DFT results

Within rev-vdW-DF2 with spin-orbit coupling, a bilayer of GaSe-type Ga2SSe (S-Ga-Ga-Se from the bottom) on GaS in AbbA CaaC stacking (site order bottom to top, uppercase = anion, coherently strained layers) (remark: not checked against measurements) is found to have a valence band maximum relative to the vacuum above (at 0.14 of the way from Γ to K) of -5.809 eV, a share of the valence band maximum on layer 1 from the bottom of 50 %, a share of the valence band maximum on layer 2 from the bottom of 50 %, a conduction band minimum relative to the vacuum above (at Γ) of -3.988 eV, a share of the conduction band minimum on layer 1 from the bottom of 70 % and a share of the conduction band minimum on layer 2 from the bottom of 30 %.